Calculated properties

At the HSE06 hybrid DFT level, monoclinic LiP3O8 (C2/m, no. 12) (remark: doubtful: it relaxed to a cell whose proportions differ from the given one's by over 8%) shows a theoretical direct gap E_g,dir of 7.132 eV and a median optical transition energy E_med of 15.58 eV.
At the GLLB-SC level, TiRuAl2 (F-43m) (remark: doubtful) shows an average electron effective mass of 0.54 m_0.
According to HSE06 hybrid DFT, Tl2RuCl2Br4 (C2/m) (-1.5% biaxial strain in the (010) plane) has a net magnetic moment μ of 0.22 μB per atom.
At the HSE06 hybrid DFT level, orthorhombic AgNa4Cl5 (Immm, no. 71) shows a theoretical direct gap E_g,dir of 4.633 eV, a Voigt–Reuss–Hill shear modulus of 13.53 GPa, a Young's modulus (Voigt–Reuss–Hill average) of 34.91 GPa, a Poisson's ratio (Hill) of 0.290, a longitudinal wave velocity of the polycrystalline aggregate of 4.049 km/s and a v_t (polycrystal) of 2.203 km/s.